Computed values

1. PtIn₆Ga₂O₈ (Fm-3m, cubic): DFT-r2SCAN net spin moment 0.00 Bohr magnetons per atom
2. LiSbSe₂ (R-3m, rhombohedral): DFT-r2SCAN net spin moment 0.00 Bohr magnetons per atom
3. Ag₂NiCl₄ (Imma, orthorhombic): DFT-HSE06 net spin moment 0.00 Bohr magnetons per atom
4. ilmenite-type CuVO₃ (R-3, rhombohedral): r2SCAN+rVV10 net spin moment 0.00 Bohr magnetons per atom
5. NiAsO₃ (R3, rhombohedral): r2SCAN+U net spin moment 0.00 Bohr magnetons per atom
6. Ba₃In₂WO₉ (P-3m1, trigonal): r2SCAN+rVV10 net spin moment 0.00 Bohr magnetons per atom
7. V₅Ge (Cmmm, orthorhombic): r2SCAN+rVV10 (remark: the magnetic order is undecided) net spin moment 0.00 Bohr magnetons per atom
8. SrPb₃S₄ (Pm-3m, cubic): r2SCAN+rVV10 net spin moment 0.00 Bohr magnetons per atom
9. YAgHg2F8 (I-4m2): DFT-r2SCAN net spin moment 0.00 Bohr magnetons per atom
10. Mg2ZnS3 (Cc): r2SCAN+rVV10 net spin moment 0.00 Bohr magnetons per atom
11. NbMo₅ (Cmmm, orthorhombic): DFT-r2SCAN net spin moment 0.00 Bohr magnetons per atom
12. Mn₃Ga₂Al₂ (C2/m, monoclinic): DFT-r2SCAN net spin moment 0.00 Bohr magnetons per atom